Simulation summary

With DFT-LDA, we obtain for Sn2SiGeSe6 (space group P21) a hole mass (harmonic mean over directions) of 0.867 m_e. Calculations on TaCrIr10 (space group C2/m) with GGA-PBEsol yield a net magnetic moment of 0.06 μB per atom.